Simulation summary

1. PbCd2Te3 (C2/c): PET-OMAD-S (machine-learned potential) incompressibility 47 GPa
2. Zr2Mo2CN3 (Imm2), -0.5% uniaxial strain along [010]: SevenNet-l3i5 (machine-learned potential) strain energy per atom 0.285 meV/atom, σ_uniaxial (tensile > 0) -1.605 GPa
3. MnRh2Pt6 (C2/m): HISS (remark: not the ground state) density of states within about 0.2 eV of the Fermi energy 0.481 states/eV per atom, spin polarization near the Fermi level -22.98 %, largest on-site spin moment 4.296 μ_B
4. Si4CSn3 (Pmm2), -1% biaxial strain in the (001) plane: DFT-PBEsol density of states within about 0.2 eV of the Fermi energy 0.198 states/eV per atom, strain energy per atom 1.733 meV/atom, average in-plane normal stress (+ tensile, − compressive) -1.173 GPa
5. MgCd2Te3 (Cc), +1% strain along [010], no Poisson relaxation: DFT-r2SCAN direction-averaged hole mass mh (harmonic mean) 0.319 m0, strain energy per atom 0.529 meV/atom, σ_uniaxial (tensile > 0) 0.609 GPa
6. TiW3S4Se4 (P3m1): GFN1-xTB (tight binding) (remark: doubtful: it relaxed to a cell whose proportions differ from the given one's by over 8%) V/N 17.8 Å³ per atom
7. HfPd2CoSi4 (Pm): DFT-r2SCAN enthalpy of formation -0.43 eV per atom
8. NiAs-type BaO: DFT (LDA) V/N 19.3 Å³ per atom
9. Ta2Re2STe7 (P3m1): rVV10 enthalpy of formation -0.09 eV per atom
10. Ta3B2 (P4/mbm): r2SCAN+SOC density of states within about 0.2 eV of the Fermi energy 0.256 states/eV per atom
11. A-type Y2O3 (P-3m1), [1-100] axis strained uniaxially by -1.2%: DFT-PBEsol average electron effective mass 0.78 m0
12. Cd3Hg2S5 (Imm2), +1.5% biaxial strain in the (001) plane, other dimensions held: DFT-HSE06 calculated minimum direct band gap 1.254 eV, strain energy per atom 3.918 meV/atom, average in-plane normal stress (+ tensile, − compressive) 1.777 GPa